Calculated properties

Q: What does rVV10 give for Hf$_{2}$TaPtS$_{8}$ (space group P3m1)?
A: The lowest optical phonon at the zone centre (negative if imaginary) is 18.22 cm⁻¹.

Task: estimate the DFT-PBEsol result for ScAl6GaAs8 (space group P3m1).
Answer: lowest optical phonon at the zone centre (negative if imaginary) 15.49 cm⁻¹

Task: estimate the MACE-MPA-0 (machine-learned potential) result for MnCo$_{3}$Ga$_{2}$ (space group P$\bar{3}$m1).
Answer: lowest optical phonon at the zone centre (negative if imaginary) 92.20 cm⁻¹

Q: What does PET-MAD-S 1.6 (machine-learned potential) give for CaCuAsF (space group P4/nmm)?
A: The lowest optical phonon at the zone centre (negative if imaginary) is 90.78 cm⁻¹.

Task: estimate the EAM (force field) result for Ni$_{4}$Ag$_{5}$ (space group I4/mmm).
Answer: lowest optical phonon at the zone centre (negative if imaginary) 70.48 cm⁻¹

Q: What does SevenNet-l3i5 (machine-learned potential) give for Sr$_{2}$Mg$_{2}$ZnAu$_{3}$In$_{4}$ (space group Cm)?
A: The lowest optical phonon at the zone centre (negative if imaginary) is 27.76 cm⁻¹.

Q: What does SevenNet-0 (machine-learned potential) give for Mo$_{8}$Ru (space group I4/mmm)?
A: The lowest optical phonon at the zone centre (negative if imaginary) is 79.29 cm⁻¹.

Task: estimate the DFT-PBEsol result for NbCu$_{2}$ (space group Immm).
Answer: lowest optical phonon at the zone centre (negative if imaginary) 128.6 cm⁻¹

Task: estimate the DFT-HSE06 result for Pb3Te4 (space group C2/m).
Answer: lowest optical phonon at the zone centre (negative if imaginary) 21.93 cm⁻¹

Task: estimate the rVV10 result for C$_{11}$H$_{6}$ClO$_{3}$P (space group P$\bar{1}$) (pressurized to 3 GPa).
Answer: lowest optical phonon at the zone centre (negative if imaginary) 52.87 cm⁻¹

Task: estimate the PET-MAD-S 1.6 (machine-learned potential) result for ScTi$_{3}$Bi$_{2}$P$_{2}$ (space group P3m1).
Answer: lowest optical phonon at the zone centre (negative if imaginary) 67.23 cm⁻¹

Q: What does PET-OMat-S (machine-learned potential) give for Ba$_{3}$GeBr$_{2}$ (space group Immm)?
A: The lowest optical phonon at the zone centre (negative if imaginary) is 49.85 cm⁻¹.

Task: estimate the MACE-MPA-0 (machine-learned potential) result for Pb$_{2}$CPNIBr (space group Pm).
Answer: lowest optical phonon at the zone centre (negative if imaginary) 17.59 cm⁻¹

Q: What does PET-MAD-S 1.6 (machine-learned potential) give for SrCaMgH6 (space group P3m1)?
A: The lowest optical phonon at the zone centre (negative if imaginary) is -488.7 cm⁻¹.

Q: What does vdW-DF-cx give for LuAu$_{2}$ (space group P6/mmm) (ε = +3.6% along [0001], all other strain components zero)?
A: The lowest optical phonon at the zone centre (negative if imaginary) is 45.92 cm⁻¹.

Task: estimate the PET-MAD-S 1.6 (machine-learned potential) result for Ga2AlB2N5 (space group R3m).
Answer: lowest optical phonon at the zone centre (negative if imaginary) 61.59 cm⁻¹

Task: estimate the rVV10 result for C$_{7}$H$_{3}$F$_{2}$Sb (space group P2$_{1}$/m).
Answer: lowest optical phonon at the zone centre (negative if imaginary) -39.30 cm⁻¹

Task: estimate the PET-OMAD-S (machine-learned potential) result for Ga$_{7}$AsSb$_{6}$ (space group I$\bar{4}$m2).
Answer: lowest optical phonon at the zone centre (negative if imaginary) 35.14 cm⁻¹

Q: What does r2SCAN+rVV10 give for Sc2SeTe2 (space group R-3m)?
A: The lowest optical phonon at the zone centre (negative if imaginary) is 53.74 cm⁻¹.

Q: What does PET-OMat-S+D3(BJ) (machine-learned potential) give for Cd$_{4}$Mg$_{3}$S$_{6}$Se (space group R3m)?
A: The lowest optical phonon at the zone centre (negative if imaginary) is 21.72 cm⁻¹.

Task: estimate the DFT-r2SCAN result for FeRh$_{3}$Ni$_{3}$ (space group I4mm) (remark: doubtful).
Answer: lowest optical phonon at the zone centre (negative if imaginary) 76.11 cm⁻¹

Q: What does EAM (force field) give for Pd5Au (space group Cmmm)?
A: The lowest optical phonon at the zone centre (negative if imaginary) is 98.19 cm⁻¹.

Q: What does SevenNet-l3i5 (machine-learned potential) give for Pb$_{2}$HgSe$_{2}$Cl$_{2}$ (space group C2/m)?
A: The lowest optical phonon at the zone centre (negative if imaginary) is 20.87 cm⁻¹.

Q: What does PET-OMAD-S+D3(BJ) (machine-learned potential) give for SBr$_{3}$ (space group Cm)?
A: The lowest optical phonon at the zone centre (negative if imaginary) is 29.61 cm⁻¹.

Q: What does DFT-PBEsol give for TiZr$_{8}$ (space group P6/mmm)?
A: The lowest optical phonon at the zone centre (negative if imaginary) is 73.11 cm⁻¹.

Task: estimate the PET-OMat-S (machine-learned potential) result for TaAlCo$_{3}$Ni (space group R3m).
Answer: lowest optical phonon at the zone centre (negative if imaginary) -34.48 cm⁻¹

Q: What does SevenNet-0 (machine-learned potential) give for Ca2CdO2I2 (space group C2/m)?
A: The lowest optical phonon at the zone centre (negative if imaginary) is 37.67 cm⁻¹.

Task: estimate the SevenNet-0 (machine-learned potential) result for Mn$_{3}$CdGe$_{2}$ (space group P6/mmm).
Answer: lowest optical phonon at the zone centre (negative if imaginary) 45.55 cm⁻¹

Q: What does MACE-MPA-0 (machine-learned potential) give for rock-salt CrC (biaxially strained by -1% in the (001) plane)?
A: The lowest optical phonon at the zone centre (negative if imaginary) is 145.2 cm⁻¹.

Q: What does PET-OMat-S (machine-learned potential) give for GaSb$_{3}$P$_{3}$As (space group Pm)?
A: The lowest optical phonon at the zone centre (negative if imaginary) is 61.78 cm⁻¹.

Task: estimate the MACE-MPA-0 (machine-learned potential) result for RbLuTe2 (space group P63/mmc).
Answer: lowest optical phonon at the zone centre (negative if imaginary) 22.35 cm⁻¹

Q: What does r2SCAN+D3(BJ) give for C$_{6}$F$_{8}$O$_{4}$ (space group P$\bar{1}$) (pressurized to 6 GPa)?
A: The lowest optical phonon at the zone centre (negative if imaginary) is 83.59 cm⁻¹.